DFT results

the gas-phase dissociative electron attachment e⁻ + As(O)H → AsH⁻ + O / PBE0-D3(BJ)//ωB97X-D3(BJ) (remark: not checked against measurements) / 0 K thermochemical threshold energy 3.38 eV
(110) surface of α-PdCl2, reaction Pd(NH3)* + 2 Cl* → Pd vacancy + PdCl2(NH3)(g) at a top Pd atom (originally bonded to 4 Cl), periodic surface cell, 1.55 nm² in area / RPBE//r2SCAN+rVV10 (remark: not checked against measurements) / E_des of the etch product 1.52 eV
Si–O bond-breaking reaction of the SiO2 model cluster Si(OH)F2-OSiH3 with HF and HCl in water, associative route in 1 M pre-associated etchant with 3 extra explicit solvent waters / r2SCAN-D4/SMD//B3LYP-D4 (remark: this method missed its lab check) / overall free-energy barrier ΔG‡ (25 °C, largest climb from the reactants or any earlier minimum) 42.3 kJ mol⁻¹ / log10 of the pseudo-first-order Eyring rate constant per bond in s⁻¹ at 25 °C and 1 mol/L preassociated etchant 5.4
tetragonal (P42/nmc) HfO2 with Zr on 50% of the cation sites, with the dopants filling adjacent cation planes in turn, normal to the polar phase's a axis, stress-free, Hf16Zr16O64 cell / HSE06 / shortest lattice parameter of the pseudocubic cell 5.066 Å / intermediate pseudo-cubic cell parameter 5.066 Å / longest pseudocubic lattice parameter 5.194 Å
gas-phase reaction SiCl(CH3)3 + Si(OH)(OSiH3)3 → Si(OH)(CH3)3 + SiCl(OSiH3)3, second reactant: a molecular model of a lone silanol; surface modeled: silica / transition-state theory with Eckart tunneling on ωB97M-V//ωB97X-D3(BJ) (remark: not checked against measurements; a lower saddle may exist) / log10 of the ratio of reaction rate to collision rate at 100 °C in the high-pressure limit -21.1 / log10 of the ratio of reaction rate to collision rate at 200 °C in the high-pressure limit -18.3 / log10 of the ratio of reaction rate to collision rate at 300 °C in the high-pressure limit -16.5 / log10 of the ratio of reaction rate to collision rate at 400 °C in the high-pressure limit -15.1
Mo (Im-3m), free-standing 0.73 nm thick (111) film, 8 atomic layers, with 5.8 Cl atoms/nm² adsorbed in an ordered layer on the top face, 300 K, current along [1-21] / PBEsol on rescaled r2SCAN geometries (remark: not checked against measurements) / conductance per unit width in the ballistic limit (Fermi energy shifted by -0.2 eV) 5.73 G₀/nm / conductance per unit width in the ballistic limit (Fermi energy shifted by -0.1 eV) 6.05 G₀/nm / conductance per unit width in the ballistic limit (Fermi energy shifted by +0.1 eV) 5.09 G₀/nm / conductance per unit width in the ballistic limit (Fermi energy shifted by +0.2 eV) 3.20 G₀/nm
gas-phase reaction Te(iPr)2 + HF → Te(iPr)F + C3H8 / transition-state theory on CCSD(T)//PBE0-D3(BJ) (remark: not checked against measurements; the barrier from the reactants' complex may be much higher) / base-10 logarithm of the per-molecule reaction rate in s⁻¹ at 200 °C and p(co-reactant) = 100 Pa -21.7 / base-10 logarithm of the per-molecule reaction rate in s⁻¹ at 300 °C and p(co-reactant) = 100 Pa -17.3 / base-10 logarithm of the per-molecule reaction rate in s⁻¹ at 400 °C and p(co-reactant) = 100 Pa -14.2
a-SiN:H with 20 at.% H (Si44N62H26 model), based on 5 structures with 132 atoms each / PBE0-D3(BJ) on r2SCAN+rVV10 geometries (remark: the glass is a bond-switching model) / computed median energy gap at the Gamma point, counting tail states 5.73 eV
Cr + Nb system (two neutral atoms in free space), lowest potential curve found, separated-atom asymptote set to zero / scalar-relativistic CCSD(T) (remark: not checked against measurements) / interatomic potential at 2 Å -2.011 eV
h-BN (P63/mmc), C on B's site, at the measured lattice, charge 0, spin 1/2, about C3v symmetry, nucleus: N with 3 B at 1.44 to 1.45 Å, 3.24 Å from the atom with the most spin / DD-PBE0 on HSE06 geometries / a_iso(¹⁴N) 0.74 MHz / nitrogen-14 anisotropic hyperfine parameter (A∥ − a)/2 0.18 MHz / ¹⁴N nuclear quadrupole coupling constant -0.11 MHz / spin-up minus spin-down electron count in the atom's Voronoi cell 0.005 electrons
ZrO2:Ce in the polar orthorhombic phase at 12.5% cation substitution, the dopants filling adjacent (010) cation planes in turn, unstressed, Zr28Ce4O64 simulation cell, polarization switching of 32 f.u. along the lowest unconstrained path identified / PBEsol (remark: not checked against measurements) / ferroelectric switching barrier 15.2 meV per formula unit
rhombohedral yttrium oxide fluoride (R-3m, rhombohedral), Si_{Y} center / r2SCAN / distance between Si and its nearest neighbor O in the +1 charge state 1.65 Å / displacement of Si from the lattice site in charge state +1 0.82 Å / distance between Si and its nearest neighbor O in the -1 charge state 1.76 Å / displacement of Si from the lattice site in charge state -1 0.46 Å
hydroxylated α-cristobalite SiO2(101) (single silanols, 4.9 OH/nm²), band of the antisymmetric C-H stretch of CH3 bonded to N (the higher in wavenumber of 2 such; 2 modes per cell) at the reacting site after the step O-H* + SiMe2(NMe2)2 → O-SiMe2(NMe2)* + HNMe2, computational cell 1.6 nm² in area / rev-vdW-DF2 (remark: such values missed their lab check in r2SCAN+rVV10; the product may have lower forms) / intensity-weighted harmonic frequency ΣI_iω_i/ΣI_i 3029 cm^-1
gas-phase reaction Sb(OiPr)3 + H2O → Sb(OH)(OiPr)2 + iPrOH / PBE0-D3(BJ) (remark: not checked against measurements; the barrier from the reactants' complex may be much higher) / Δ‡H (one step, 298 K, from separated reactants) 25.5 kJ mol⁻¹ / ΔS_act at 298 K, 1 bar (one step, reactants at infinite separation) -165 J/(mol K)
amorphous InGaZnO4 generated with a cooling rate of 3 K/ps, Zn atom (bonded to 4 O; 2.74 Å from the defect) at an O vacancy holding two H (charge +2; as one H on metal and a hydroxyl; the missing O was bonded to 3 In and 1 Zn; nearest metals In at 2.1 Å, In at 2.1 Å, In at 2.6 Å, Zn at 2.7 Å and Ga at 3.2 Å) / r2SCAN (remark: such values missed their lab check; a learned potential made the glass) / ⁶⁷Zn C_Q 18.9 MHz / asymmetry parameter of the nuclear quadrupole interaction 0.84
amorphous multicomponent oxide with In, Ga and Zn cations in a mole ratio of 2:3:1, H atom (of a hydroxyl; nearest O at 0.981 and 1.86 Å; its O has In at 2.15 Å (which has 6 O), In at 2.24 Å (6 O), In at 2.39 Å (5 O)) at interstitial H (charge +1; as a hydroxyl; nearest metals Ga at 2.6 Å, In at 2.6 Å, Ga at 2.7 Å, In at 2.8 Å and In at 3.0 Å) / HSE06 on r2SCAN geometries (remark: such values missed their lab check, which had only other elements; a learned potential made the glass) / ²H NMR quadrupolar coupling parameter C_Q 0.245 MHz / asymmetry parameter of the nuclear quadrupole interaction 0.03